Computed values

Crystal	Space group	Case	Theory	Result	experimental value
Ba2ZnAs2	Ibam	temperature: 300	r2SCAN meta-GGA	κ_L,c(300 K) from DFT (r2SCAN) + phonon BTE 1.71 W m-1 K-1	-
wurtzite BAs	P63mc	temperature: 300	r²SCAN+rVV10	κ_L,c(300 K) from DFT (r2SCAN) + phonon BTE 873.74 W m-1 K-1; isotope effect P = κ_pure/κ_nat − 1 on the lattice thermal conductivity at 300 K in vdW-corrected r2SCAN 15.1 %	BAs (zincblende, F-43m): thermal conductivity = 1300 W/(m K) (single crystal, 298 K, nearly defect-free)